Simulation summary

1. MgSc2SiN4 [I-42m]: DSH calculated minimum direct band gap 4.637 eV